(101) surface of α-cristobalite SiO<sub>2</sub> with 4.9 Q³ silanols/nm², band of the C-C stretch of CH3 bonded to C (mixed with the antisymmetric N-C stretch of CH2 bonded to C and N; rock of CH3 bonded to C; one mode per cell) at the reacting site after the step O-SiMe3* + SiH2(NEt2)2 → O-SiH2(NEt2)* + SiMe3(NEt2) (earlier: SiMe3(NMe2) binds at O-H and loses NMe2 as HNMe2), 1.6 nm² cell
functional: rev-vdW-DF2
remark: such values missed their lab check in r2SCAN+rVV10; the product may have lower forms
harmonic vibrational frequency: 1047 cm⁻¹

P-4m2 phase of Si<sub>3</sub>Ge with bismuth substituted for 3.12% of its germanium atoms (3.8×10²⁰ dopants per cm³), ordered alloy, periodic array of neutral dopants, at the undoped r2SCAN lattice, no spin-orbit coupling
functional: r²SCAN
remark: not checked against measurements
E<sub>F</sub> − E<sub>C</sub> (rigid-band approximation, undoped host at the same electron concentration): 0.299 eV
g(E<sub>F</sub>) of the undoped host in the rigid-band model at equal electron concentration: 3.1e+21 per eV per cm³

otherwise uncovered germanium (001) surface with 2×1 periodicity, reaction BCl* → B* + Cl* (decomposition of an adsorbed fragment; the group's Cl moves to a surface Ge atom that is two bonds from its site) bridging the two atoms of one dimer (Ge and Ge), 2.56 nm² cell
functional: transition-state theory on RPBE//r2SCAN+rVV10
remark: r2SCAN+rVV10 missed its lab check on barriers
log10 of the rate constant in s⁻¹ at 300 °C: 2.3
log10 of the rate constant in s⁻¹ at 400 °C: 3.9
log10 of the rate constant in s⁻¹ at 500 °C: 5.0

baddeleyite-type hafnium dioxide, nearest-neighbor C<sub>O</sub>–Sn<sub>Hf</sub> pair, charge +1, spin 1/2, on the O site with 3 Hf at a mean 2.08 Å, about C1 symmetry, nucleus: Sn with 5 O at 2.06 to 2.19 Å and 1 C at 2.14 Å, part of the defect, 2.14 Å from the atom with the most spin
functional: r2SCAN on HSE06 geometries
remark: this charge is never the stable one
integrated spin magnetization in the atom's Voronoi volume: -0.008 electrons

the transition state in the aqueous cleavage of the Ge-Ge bond of GeH2(GeH3)-GeH3 (a cluster model of germanium) by water, no further explicit waters, etchant at 1 mol/L, direct path with no adduct; at this point: Ge-O forms, Ge-Ge breaks and H transfer
functional: B3LYP-D4/C-PCM
Ge(central)–Ge(leaving) bond length: 3.090 Å
imaginary frequency magnitude: 186 cm⁻¹
length of the partially formed Ge-O bond: 2.060 Å
bond angle between the attacking and departing groups: 74 degrees

AlH2(dmap) adsorbed on Al-terminated Ni2Al3(10-11), dmap: 1-dimethylamino-2-propoxide
functional: rev-vdW-DF2
remark: this method missed its lab check on binding energies
ΔG of adsorption at 200 °C and a pressure of 10 Pa, harmonic adsorbate model: -1.03 eV
ΔG of adsorption at 300 °C and a pressure of 10 Pa, harmonic adsorbate model: -0.73 eV
ΔG of adsorption at 400 °C and a pressure of 10 Pa, harmonic adsorbate model: -0.43 eV

rutile germanium oxide (space group P4<sub>2</sub>/mnm), nearest-neighbor N<sub>O</sub>–V<sub>O</sub> pair, charge +4, C1 but nearly Cs symmetry, local vibrational mode: the 2nd highest of 2, mainly a stretch of Ge-N
functional: r²SCAN
remark: its lab check passed, but had no case like this
harmonic frequency: 974 cm⁻¹
harmonic frequency ω with nitrogen-15 substituted for the defect's nitrogen-14 atom: 947 cm⁻¹

Si-N bond-breaking reaction in wet etching of silicon nitride (modeled as a Si(NHSiH<sub>3</sub>)(OH)<sub>2</sub>-NHSiH<sub>3</sub> cluster) by aqueous HF<sub>2</sub>⁻ with NH<sub>4</sub>⁺, 3 further explicit waters, etchant at 1 mol/L, its parts already together, a second alternative to the lowest path found, associative path
functional: r2SCAN-D4/SMD//B3LYP-D4
remark: this method missed its lab check; ωB97M-V's Si-N barriers are far below those from measured etch rates
Gibbs free energy of activation ΔG‡ at 25 °C for the greatest climb from the reactants or any previously reached minimum: 50.4 kJ mol⁻¹

alpha-aluminium oxide, nearest-neighbor Mg<sub>Al</sub>–N<sub>O</sub> pair, charge +1, C1 symmetry, local vibrational mode: the only one, mainly a stretch of O-N
functional: r²SCAN
remark: may lie within the host's longitudinal optical band
proportion of the vibrational mode's kinetic energy localised on the nitrogen of the defect: 0.48
fraction of the mode's kinetic energy on one O atom 1.45 Å from the defect N atom: 0.29
fraction of the mode's kinetic energy on one Al atom 1.92 Å from the defect N atom: 0.04
proportion of the vibrational mode's kinetic energy localised on the magnesium of the defect: 0.03
tilt of the defect N atom's oscillation direction away from the c-axis: 27 degrees

bare monoclinic ZrO2(-111), reaction Zr(acnac)* + Hacnac(g) → Zr(acnac)2* + H* (on O) (acnac = 4-iminopent-2-en-2-olate) at a top Zr atom (originally bonded to 6 O), 1.33 nm² cell
functional: ωB97M-V//r2SCAN+rVV10
remark: not checked against measurements; a state may be metastable
ligand uptake energy (negative = exothermic): -1.62 eV

F/Si(100)-(2×1) (1 ML, one F per dimer atom), surface Si atom (bonded to F and 3 Si, and to N of the adsorbate; 1.2 Å below the adsorbate-free surface's top heavy atom) beside intact adsorbed ZrCp(NMe2)3, coverage 0.85 per nm²
functional: r2SCAN+rVV10
remark: at best metastable, as a reacted form is lower
internuclear distance of the silicon-fluorine bond: 1.90 Å
shortest Si–Si bond length: 2.39 Å
maximum Si–Si bond length: 2.50 Å
Si–N bond length to the adsorbate: 1.86 Å

rearranged bare monoclinic ZrO<sub>2</sub>(001) after replacement of 2.8 O/nm² with 2 Cl each, reaction O(surface) + 2 HCl(g) → 2 Cl(surface) + H2O(g), 1.07 nm² cell
functional: rev-vdW-DF2//r2SCAN+rVV10
remark: not checked against measurements; a rebuilt layer, which a real surface needn't reach
ΔE<sub>r</sub> averaged over coverage from 0 to this value: -1.71 eV
mean differential reaction energy over the coverage step from 0.9 per nm² to this coverage: -1.22 eV

c-boron nitride, point defect H<sub>N</sub>, charge -2, H relaxed off the site, like an interstitial beside a vacancy
functional: r2SCAN + T-matrix
remark: not checked against measurements; the defect's scattering is probably a little low; a charged defect's resonance can depend on the cell's size
lowest phonon scattering resonance frequency (sharp or broad) from phase-shift analysis: 14 THz

HF-induced splitting of InF<sub>2</sub>(H<sub>2</sub>O)-NHIn(OH)<sub>2</sub>(H<sub>2</sub>O) (InN model cluster) at its In–N bond under aqueous conditions, 3 further explicit waters, etchant at 1 mol/L, a path on which the metal first binds the new group
functional: r2SCAN-D4/SMD//B3LYP-D4
remark: this method missed its lab check; the metal has fewer neighbors than in many solids, so may react far more easily than its film; the metal may hold too few waters; ωB97M-V's barriers on metals are below measured ones; forms with a further bridge, which can be much lower, were left out
Gibbs free energy of activation ΔG‡ at 25 °C for the greatest climb from the reactants or any previously reached minimum: 70.3 kJ mol⁻¹
log10 of the Eyring rate constant per bond (s⁻¹) at 25 °C and 1 M etchant: 0.5

cubic lanthanum(III) oxide, point defect W<sub>La</sub>, on the 24d site with 6 O neighbours at a mean 2.45 Å, with the pure elements as reservoirs
functional: HSE06
remark: a hybrid suits this metal reservoir poorly; not checked against measurements
defect formation energy of the -1 charge state for E<sub>F</sub> at the valence band edge: 11.18 eV
defect formation energy of the -2 charge state for E<sub>F</sub> at the valence band edge: 15.94 eV

aqueous conversion of [Mn(C2H5NO2)(OH)(H2O)4]²⁺ (octahedral, quintet, ligand bound by 1 carboxyl O, protonated at amine N) to [Mn(C2H4NO2)(H2O)4]²⁺ (octahedral, quintet, ligand bound by 1 amine N and 1 carboxyl O), balanced by liquid water; ligand, in any protonation state: glycinate
functional: LC-ωPBE-D3(BJ)/SMD//B3LYP-D4 with no outer waters
remark: not checked against measurements
standard ΔG at 25 °C: -1.4 kJ mol⁻¹